We ran r2SCAN meta-GGA on an O atom (bonded to 1 In and 2 Ga; to 3 Ga without the defect; 3.52 Å from the defect) at an O vacancy holding two H (charge +2; as one H on metal and a hydroxyl; the missing O was bonded to 3 Ga; nearest metals Ga at 1.8 Å, Ga at 2.1 Å, Ga at 2.1 Å, Ga at 3.1 Å and Ga at 3.6 Å) in amorphous oxide of In and Ga in the atomic ratio 1:5 (remark: such values missed their lab check; a learned potential made the glass) and found that its ¹⁷O quadrupolar coupling constant C_Q is -4.46 MHz and its asymmetry ηQ of the quadrupole coupling tensor is 0.86.
We ran HSE06 hybrid DFT on a defect pair of magnesium substituting for gallium and zinc substituting for gallium (MgGa–ZnGa) in gallium nitride (charge -1, spin 1/2, about C1 symmetry, nucleus: Zn with 4 N at 1.99 to 2.06 Å, part of the defect, 2.06 Å from the atom with the most spin) (remark: the isotropic part lacks core polarization) and found that its isotropic hyperfine coupling constant of ⁶⁷Zn is -45.2 MHz and its ⁶⁷Zn anisotropic hyperfine constant b (A∥ = a + 2b) is 7.24 MHz.
We ran detailed balance with unit sticking on r2SCAN+rVV10//rev-vdW-DF2 on Al(Me-amd)Cl2 adsorbed on Al/Cu-terminated θ-CuAl2(101) (Me-amd: N,N'-dimethylacetamidinate) (remark: the same calculation in rev-vdW-DF2 missed its lab check on binding energies; some starts fell apart, so it may be short-lived) and found that its log10 of the thermal desorption rate constant k_des in s⁻¹ at 200 °C is 0.7, its log10 of the thermal desorption rate constant k_des in s⁻¹ at 300 °C is 3.9 and its log10 of the thermal desorption rate constant k_des in s⁻¹ at 400 °C is 6.1.
We ran LAK on r2SCAN geometries on an O atom (bonded to 4 Zn; 3.84 Å from the defect) at an O vacancy holding one H (charge +1; as H on metal; the missing O was bonded to 2 In and 2 Zn; nearest metals Zn at 2.0 Å, In at 2.2 Å, Zn at 2.3 Å, In at 2.4 Å and In at 2.8 Å) in amorphous oxide of In and Zn in the atomic ratio 1:5 (remark: such values missed their lab check; a learned potential made the glass) and found that its ¹⁷O quadrupolar coupling constant C_Q is 1.99 MHz.
We ran binary-encounter-Bethe (BEB) theory on G0W0 levels//ωB97X-D3(BJ) on gaseous MoCl2(NMe2) (name: dichloro(dimethylamido)molybdenum) (remark: not checked against measurements) and found that its ⟨σ_ion v⟩ for Maxwellian electrons at kT_e = 2 eV is 7.2e-16 m³/s, its ⟨σ_ion v⟩ for Maxwellian electrons at kT_e = 3 eV is 5.3e-15 m³/s, its ⟨σ_ion v⟩ for Maxwellian electrons at kT_e = 5 eV is 3.2e-14 m³/s and its ⟨σ_ion v⟩ for Maxwellian electrons at kT_e = 10 eV is 1.6e-13 m³/s.
When the gas-phase reaction Hf(MeCp)2(CH3)2 + Si(NH2)4 → Hf(MeCp)(CH3)2(NH2) + Si(NH2)3(cyclo[C(CH3)CHCHCHCH]) (second reactant: a molecular model of an amino group; surface modeled: silicon nitride) is calculated with ωB97M-V//ωB97X-D3(BJ) (remark: not checked against measurements), the ΔHr(T = 298 K) is 155.1 kJ mol⁻¹, the Gibbs free energy change for the reaction at 100 °C and 1 bar is 129.2 kJ mol⁻¹, the Gibbs free energy change for the reaction at 200 °C and 1 bar is 122.9 kJ mol⁻¹, the Gibbs free energy change for the reaction at 300 °C and 1 bar is 116.5 kJ mol⁻¹ and the Gibbs free energy change for the reaction at 400 °C and 1 bar is 110.1 kJ mol⁻¹.
When Y on Zr's site next to a vacancy of O in ZrSiO4 (space group I41/amd) (charge 0, spin 1/2, about Cs symmetry, nucleus: Zr with 8 O at 2.11 to 2.28 Å, 3.66 Å from the atom with the most spin) is calculated with DD-PBE0 on HSE06 geometries (remark: this charge is never the stable one), the ⁹¹Zr quadrupole coupling constant CQ is 22.9 MHz and the ∫(ρ↑ − ρ↓) dV over the atom's Voronoi cell is 0.011 electrons.
When interstitial H in amorphous In-Si oxide (In:Si = 14:1) (152-atom sample no. 3, Fermi level at the conduction band minimum, against ½H2) is calculated with r2SCAN meta-GGA (remark: a learned potential made the glass; not checked against measurements; the trap may ionise in a larger cell; includes a lasting rearrangement of the glass), the most-stable-site formation energy (charge -1, OH plus two adjacent trapped electrons) is 0.34 eV.
We ran CCSD(T)//ωB97X-D3(BJ) on the gas-phase protolysis HfCl2I2 + HI → HfClI3 + HCl (remark: the same calculation in ωB97M-V missed its lab check on activation energies; its basis overbinds saddles with such heavy atoms, so the barrier is probably too low) and found that its enthalpy barrier at 298 K with respect to the free reactants on the singlet potential energy surface is 36.1 kJ mol⁻¹.
We ran RPBE on r2SCAN geometries on dissolved Cd in Au (space group Fm-3m) (remark: the same calculation in r2SCAN missed its lab check on differences between solutes) and found that its equilibrium vacancy-mechanism diffusion activation energy Q, measured from its lowest-energy site is 0.69 eV.
We ran HSE06 on r2SCAN geometries on an O atom (bonded to 2 In and 1 Zn; 3.81 Å from the defect) at interstitial H (charge -1; as a hydroxyl; nearest metals Zn at 2.3 Å, Zn at 2.4 Å, Zn at 2.4 Å, In at 2.7 Å and Zn at 2.8 Å) in amorphous In-Zn oxide (In:Zn = 1:3) (remark: such values missed their lab check; a learned potential made the glass; it may ionize in a larger cell; metals trap two of the electrons, and in HSE06 such forms are almost never as stable as charge +1; includes a lasting rearrangement of the glass) and found that its ¹⁷O quadrupolar coupling constant C_Q is -4.20 MHz.
We ran r2SCAN meta-GGA on F on O's site next to Ta on Hf's site in HfZrO4 (space group Pc) (an ordered alloy, in its lowest form at each charge) (remark: not checked against measurements) and found that its relaxation volume for q = -2, EF at the VBM is 3.7 Å³, its relaxation volume ΔV_rel of the -2 charge state, Fermi energy at the conduction band edge is -0.4 Å³, its gradient of formation energy against tensile biaxial strain, (001) plane, charge -2, p-type limit (EF at VBM) is 10 meV/% and its formation energy change per unit tensile strain under [100] uniaxial stress, q = -2, EF at the valence band maximum is 67 meV/%.
We ran LAK ΔSCF on r2SCAN geometries on a Ga atom (with a share of the trapped electrons; neighbours O at 1.90, 1.93 and 1.96 Å; nearest metal Ga at 2.42 Å; 1.24 Å from the defect) at an O vacancy (charge 0; the missing O was bonded to 3 Ga; nearest metals Ga at 1.2 Å, Ga at 1.7 Å, Ga at 3.0 Å, Zn at 3.1 Å and Ga at 3.5 Å) in a-InGaZnO (In:Ga:Zn = 1:4:1) (remark: not checked against measurements; a learned potential made the glass) and found that its Ga 2p core-level binding energy shift relative to the Ga average in the defect-free film is -0.36 eV.
We ran GGA-PBEsol on equiatomic iron-cobalt (space group Pm3̄m, cubic) (under [111] uniaxial tensile stress) and found that its minimum eigenvalue of the acoustic tensor at 12.5% tensile strain is 27.1 GPa and its minimum eigenvalue of the acoustic tensor at 17.5% tensile strain is 15.6 GPa.
We ran GGA-PBEsol on ordered Sc-for-Ru substitution (1 per 16 Ru sites) in ruthenium (space group P6₃/mmc, hexagonal) (charge-neutral Ru₁₅Sc cell with P6̄m2 symmetry) and found that its mean lattice parameter ⟨a⟩ (host-cell basis) is 2.704 Å and its mean cell parameter c, normalised to the host cell is 4.297 Å.
We ran HSE06 hybrid DFT on a Si dangling bond (backed by two Si and one Ge, a centre of the Pb family) with added H near the interface of SiO2 on Si0.5Ge0.5(001) strained to Si (0.9 Å into the Si0.5Ge0.5 from interface 1) (remark: one site in one model; shallow levels aren't counted; a lower structure may be missing) and found that its q (E_VBM ≤ EF ≤ E_CBM, Si₀.₅Ge₀.₅) is 0.00 e.
When an ordered monolayer of the carboxylic acid C8H8O2 (R-COOH → RCOO* + H*, R = benzyl, H* on a surface anion) on clean AlN(101̄0) surface (1-molecule cell, 3.24 molecules/nm²) is calculated with optB88-vdW on rev-vdW-DF2 geometries (remark: not checked against measurements), the reaction energy per molecule relative to the uncoated surface and gas-phase molecules (negative = favorable) is -5.28 eV.
We ran HSE06 hybrid DFT on Pb on As's site in As2Se3 (space group C2/m) (on the 4i site with 3 Se neighbours at a mean 2.47 Å) and found that its nearest-neighbour Pb–Se distance, charge state -1 is 2.83 Å and its Pb dopant offset from the lattice site at q = -1 is 0.47 Å.
When the band of the free N-H stretch of hydrogen-bonded NH2 bonded to Hf and Si (one mode per cell) at the reacting site after the step N-H* + Hf(NMe2)4 → N-Hf(NMe2)3* + HNMe2 on β-Si₃N₄(101̄0) surface terminated with 4.5 NH₂ and 4.5 NH per nm² (supercell cross-section 1.3 nm²) is calculated with r2SCAN+rVV10 (remark: the product may have lower forms), the bond length averaged over the stretching bonds is 1.019 Å and the interatomic force constant along the bond axis, from the Cartesian Hessian is 39.2 eV/Å².
We ran HSE06 hybrid DFT on a defect pair of zinc substituting for indium and zirconium substituting for indium (ZnIn–ZrIn) in bixbyite indium oxide (space group Ia3̄, cubic) (charge +1, spin 1/2, on the In site with 6 O at a mean 2.19 Å and the In site with 6 O at a mean 2.19 Å, about C1 symmetry, nucleus: O with 3 In at 2.17 to 2.27 Å, with the most spin) and found that its a_iso(¹⁷O) is -47.5 MHz, its axial component of the ¹⁷O hyperfine tensor, (A∥ − A_iso)/2 is -123 MHz, its e²qQ/h for ¹⁷O is -13.2 MHz, its asymmetry of the EFG tensor is 0.06, its ∫(ρ↑ − ρ↓) dV over the atom's Voronoi cell is 0.831 electrons and its integrated s spin density inside the atomic PAW sphere is 0.012 electrons.
We ran r2SCAN on r2SCAN+rVV10 geometries on reacted Hf(NEt2)4 (split into C12H30HfN3 (on O) and C4H10N (on Mo)) on Mo(110), with half a layer of O in threefold hollows (2×1) (coverage 0.55 per nm²) (remark: other products may be lower) and found that its work function with the adsorbate present is 3.92 eV.
When adsorbed CHC on Al/Ru-terminated RuAl(110) is calculated with r2SCAN+rVV10//rev-vdW-DF2 (remark: the same calculation in rev-vdW-DF2 missed its lab check; the slab's lower magnetic state isn't used), the ΔE_form (ref. CH₄(g) and H₂(g)) is 2.43 eV.
We ran DFT-LDA on polar orthorhombic (Pca21) HfO2 with Se on 1.56% of the anion sites (stress-free, Hf32O63Se cell) (remark: not checked against measurements) and found that its mean high-frequency relative permittivity is 5.31.
When a defect pair of fluorine substituting for oxygen and titanium substituting for magnesium (FO–TiMg) in magnesium oxide (most stable geometry for each charge state) is calculated with DD-r2SCAN (remark: the pair may not be bound; not checked against measurements), the (2+/+) defect level above the top of the valence band is 5.19 eV, the pressure derivative of the (+2/+1) level position above the valence-band maximum is -2 meV/GPa and the pressure coefficient of EC − ε(+2/+1) is 67 meV/GPa.
We ran r2SCAN+rVV10 on a C atom (in C2H5Zn; bonded to 3 H and C) of the adsorbed product of the step ZnEt2 → ZnEt* + Et* on adsorbate-free Co(0001) (adsorbate coverage of 1.19 per nm²) (remark: the product may have lower forms) and found that its length of the shortest carbon–hydrogen bond is 1.09 Å, its C-H bond length (max) is 1.10 Å, its internuclear distance of the carbon-carbon bond is 1.53 Å and its height above the topmost non-hydrogen atom of the adsorbate-free surface is 4.2 Å.
We ran HSE06 hybrid DFT on Mo on Ti's site in rutile TiO2 (space group P42/mnm) (charge 0, spin 1, about C2h symmetry, nucleus: Ti with 6 O at 1.93 to 1.98 Å, 3.58 Å from the atom with the most spin, mean of 2 alike) (remark: hardly checked against measurements for such a metal) and found that its smallest-magnitude principal value of the ⁴⁷Ti hyperfine tensor is -0.68 MHz, its intermediate-magnitude principal value of the ⁴⁷Ti hyperfine tensor is -1.05 MHz, its ⁴⁷Ti principal hyperfine coupling constant (largest in magnitude) is -1.71 MHz and its core correction A1c to the isotropic ⁴⁷Ti HFCC is 0.74 MHz.
We ran LAK + Landauer transport on the fcc Rh Σ3(111)[11̄0] symmetric tilt GB (coherent twin) with Ta solute (substitutional solute on the Rh site, 1.33 atoms nm⁻²) (remark: the same calculation in r2SCAN missed its lab check on pure metals' clean boundaries; may not be converged) and found that its change in specific resistance relative to the clean grain boundary is 0.0694 fΩ m², its RA product is 0.137 fΩ m², its mean probability of electron backscattering at the interface is 23.4 % and its Landauer conductance per unit cross-sectional area is 1.714 ×10¹⁵ S/m².
When an O atom (of a hydroxyl; neighbours Zn at 2.10 Å (which has 4 O), In at 2.16 Å (6 O), In at 2.25 Å (6 O); H at 0.989 Å; 0.99 Å from the defect) at interstitial H (charge +1; as a hydroxyl; nearest metals Zn at 2.4 Å, Zn at 2.5 Å, Ga at 2.6 Å, In at 2.7 Å and In at 2.8 Å) in amorphous In-Ga-Zn oxide (In:Ga:Zn = 4:2:3) (1 eV broadening, energy scale calibrated to ZnO's measured peak) is calculated with r2SCAN with half a core hole (remark: not checked against measurements; a learned potential made the glass), the O K-edge XAS peak cross-section (1st of 2 peaks) is 0.71 Mb and the σ_abs at O K-edge peak 2 of 2 is 1.47 Mb.
When an In vacancy near the pseudomorphic In₀.₅Ga₀.₅As/InP(001) interface (5.1 Å deep in In₀.₅Ga₀.₅As, measured from interface 1, 4-fold coordinated by As) is calculated with r2SCAN meta-GGA (remark: one site in one model; a metastable level in HSE06; the defect moves or rebonds away from this site; the same calculation in HSE06 missed its lab check), the (+3/+2) charge transition level above the VBM of In₀.₅Ga₀.₅As is 0.02 eV.
When gaseous InH3(AsH3) (name: (arsine)trihydridoindium) is calculated with binary-encounter-Bethe (BEB) theory on G0W0 levels//ωB97X-D3(BJ) (remark: not checked against measurements), the ⟨σ_ion v⟩ for Maxwellian electrons at kT_e = 2 eV is 4e-16 m³/s, the ⟨σ_ion v⟩ for Maxwellian electrons at kT_e = 3 eV is 3.1e-15 m³/s, the ⟨σ_ion v⟩ for Maxwellian electrons at kT_e = 5 eV is 1.9e-14 m³/s and the ⟨σ_ion v⟩ for Maxwellian electrons at kT_e = 10 eV is 8.8e-14 m³/s.
When an ordered monolayer of the phosphonic acid C8H19O3P (R-PO(OH)2 → RPO3H* + ½ H2, R = octyl) on bare CoSi2(111), ending in a Si-Co-Si trilayer (2-molecule cell, 4.1 molecules/nm²) is calculated with r2SCAN+rVV10 on rev-vdW-DF2 geometries (remark: not checked against measurements; a packing that reacted further is lower, so the layer may not last; a proton has passed between the heads, so the equation gives their average form; includes a rearrangement of the surface), the reaction energy per molecule relative to the uncoated surface and gas-phase molecules (negative = favorable) is -2.88 eV.
When P at the Σ9 (114)[1-10] symmetric tilt grain boundary in bcc W (interstitial, 2.35 solute atoms per nm²) is calculated with LAK + Landauer transport (remark: the same calculation in r2SCAN missed its lab check on pure metals' clean boundaries; the functionals differ widely on the added resistance; may not be converged), the change in specific resistance relative to the clean grain boundary is 0.37 fΩ m², the RA product is 1.92 fΩ m², the mean probability of electron backscattering at the interface is 59.5 % and the Landauer conductance per unit cross-sectional area is 0.3104 ×10¹⁵ S/m².